Computed values

Task: estimate the r²SCAN on HSE06 geometries result for the Cu$_\text{Zn}$–Li$_\text{Zn}$ complex in zincite (zinc(II) oxide) (charge 0, spin 1, about Cs symmetry, nucleus: Zn with 4 O at 1.96 to 2.01 Å, 3.3 Å from the atom with the most spin, mean of 2 alike).
Answer: eQV_zz/h (⁶⁷Zn) 7.58 MHz and Voronoi spin population of the atom 0.004 electrons

Task: estimate the HSE result for the In$_\text{Ga}$–Zn$_\text{Ga}$ complex in wurtzite gallium(III) nitride (space group P6$_3$mc, No. 186) (charge 0, spin 1/2, about Cs symmetry, nucleus: Zn with 4 N at 1.98 to 2.13 Å, part of the defect, 2.13 Å from the atom with the most spin).
Answer: eQV_zz/h (⁶⁷Zn) 38.7 MHz, η 0.17, Voronoi spin population of the atom 0.040 electrons, site-projected net spin of s character (PAW sphere) -0.012 electrons, p-orbital spin population in the atom's PAW sphere 0.013 electrons and d-projected spin magnetization within the atom's PAW sphere 0.045 electrons

Task: estimate the HSE result for the Y$_\text{Al}$–Zn$_\text{Al}$ complex in corundum (aluminium oxide) (charge +2, spin 3/2, about C1 symmetry, nucleus: Zn with 4 O at 1.88 to 2.05 Å, part of the defect, 2.49 Å from the atom with the most spin) (remark: the ground state is unsure).
Answer: eQV_zz/h (⁶⁷Zn) 34.5 MHz, η 0.17, Voronoi spin population of the atom 0.020 electrons, site-projected net spin of s character (PAW sphere) -0.007 electrons, p-orbital spin population in the atom's PAW sphere -0.010 electrons and d-projected spin magnetization within the atom's PAW sphere 0.036 electrons

Q: What does r²SCAN on HSE06 geometries give for the Ca$_\text{Al}$–Zn$_\text{Al}$ complex in wurtzite aluminium nitride (space group P6$_3$mc, No. 186) (charge -1, spin 1/2, about Cs symmetry, nucleus: Zn with 4 N at 1.99 to 2.03 Å, part of the defect, 2.03 Å from the atom with the most spin)?
A: The eQV_zz/h (⁶⁷Zn) is 15.8 MHz and the Voronoi spin population of the atom is 0.023 electrons.